Simulation summary

At the OFR2 level, Ti2NbVSi4 (Pmmm) (-3% isotropic strain within the (010) plane) shows a volume of 13.8 Å³ per atom.
At the HSE level, Nd2InNO3 (I4mm) shows a calculated band gap of 2.37 eV.
At the N12 level, AlNbF8 (Amm2) shows a mean electronic relative permittivity of 2.065 and a long-wavelength refractive index (mean over directions) of 1.437.
According to rVV10, Ag (Pm-3n) has a density of states within about 0.2 eV of the Fermi level of 0.278 states/eV per atom.
At the GGA-PBEsol level, Cs2RbTaS2Se2 (Fmm2) shows a volume of 36.4 Å³ per atom.
According to PET-OMAD-S (machine-learned potential), ScSbS2 (C2/c) has a formation energy of -1.20 eV per atom.
According to SCAN, VAl4 (Im-3m) has a net magnetic moment of 0.19 μB per atom.
At the r2SCAN+D3(BJ) level, Rb2LiAsF6 (Fm-3m) (uniaxial strain ε = -3.6% along [001]) shows an energy relative to the unstrained cell of 3.736 meV/atom and a uniaxial stress, positive in tension of -2.213 GPa.
At the r²SCAN level, Mn6C2O (Cmmm) shows a density of states within about 0.4 eV of the Fermi level of 0.470 states/eV per atom, a spin polarisation near the Fermi level of -8.28 %, a largest spin moment on one atom of 3.409 μB and an energy relative to the P42/mnm order of -20.55 meV/atom.
According to AM05, CuMn2O4 (Fd-3m) (spins parallel) has a density of states within about 0.4 eV of the Fermi level of 0.420 states/eV per atom, a spin polarisation near the Fermi level of -81.70 % and a largest spin moment on one atom of 2.265 μB.
According to TM, TiSe2 (Pnma) (remark: doubtful: it includes the strain energy of another functional's geometry) has an energy relative to the R-3m structure of 71.74 meV/atom.
According to GGA-PBEsol, Ti2WSi3C6 (P3m1) has a formation energy of -0.01 eV per atom.
At the PET-OMat-S (machine-learned potential) level, ZrCu4Al8 (I4/mmm) shows a shear modulus (Hill average) of 51.60 GPa, a Young's modulus (Hill average) of 133.8 GPa, an elastic constant C11 of 194.3 GPa, an elastic constant C12 of 76.39 GPa, an elastic constant C13 of 70.17 GPa and an elastic constant C33 of 167.4 GPa.
According to BEEF-vdW, Fe3Co (Immm) has a density of states within about 0.2 eV of the Fermi level of 0.468 states/eV per atom, a mean Fermi velocity of 4.709 10⁵ m/s, a spin polarisation near the Fermi level of -30.51 % and a largest spin moment on one atom of 2.646 μB.
According to r2SCAN+rVV10, Ti3Ni2Si3Ge (Cm) has a volume of 13.7 Å³ per atom.
At the GGA-PBEsol level, Cr3CoAl4 (P4/mmm) shows a volume of 13.0 Å³ per atom.